According to PET-MAD-S 1.6 (machine-learned potential), Mg2HfBiO6 (R3, #146) (-1.2% equibiaxial strain in (0001)) has an atomic volume of 11.8 Å^3/atom.
At the PBEsol level, ScIn4 (P21/m, #11) shows a N(E) within ~0.2 eV of EF of 0.482 states/eV per atom.
According to HSE06, K2MnBr4 (I4/mmm) (on the lattice of Rb2MnBr4) has a magnetic moment per atom of 0.71 μB/atom.
At the evGW@r²SCAN level, trirutile-type lithium hexafluorotitanate (at 3 gigapascals) shows a calculated band-gap energy of 11.27 eV.